DFT results

V_O–S complex near the Al$_{2}$O$_{3}$/cation-terminated In$_{0.5}$Ga$_{0.5}$As(001) interface, 0.1 Å deep in In$_{0.5}$Ga$_{0.5}$As, from interface 1 at its cation-terminated top (001) face bordering Al$_{2}$O$_{3}$
functional: r2SCAN meta-GGA
remark: one site in one model; shallow levels aren't counted; includes a wider rearrangement of the stack
stable charge across the gap of In0.5Ga0.5As: 0.00 e

vacant In site close to the coherent, pseudomorphic In$_{0.5}$Ga$_{0.5}$As/InP(001) interface, 8.1 Å deep in In$_{0.5}$Ga$_{0.5}$As, measured from interface 1, 4-fold coordinated by As
functional: r2SCAN meta-GGA
remark: one site in one model; shallow levels aren't counted; the defect moves or rebonds away from this site
stable charge across the gap of In0.5Ga0.5As: 1 e